oxidative addition reaction Pt(CH3)2(CO) + CH3OH → PtH(CH3O)(CH3)2(CO) in the gas phase | ωB97X-D3(BJ) | Pt Hirshfeld charge (first reactant) 0.26 e | internuclear distance of the reacting O–H bond in the second reactant 0.96 Å | O–H Mayer bond order in the second reactant (reacting bond) 0.98 | Hirshfeld charge on O in the second reactant -0.26 e